With r²SCAN, we obtain for K2Zr11NbTe8 (Pmma) an E$_{form}$ of -0.86 eV per atom. With B3LYP, we obtain for CuZn$_2$AlS$_4$ (Pnma) an E$_{form}$ of -1.04 eV per atom. With r²SCAN, we obtain for Sr$_3$Sb$_2$O$_3$ (P6$_3$) an E$_{form}$ of -2.09 eV per atom. Calculations on Ni2NbSn (Fm-3m) with r²SCAN yield an E$_{form}$ of -0.20 eV per atom.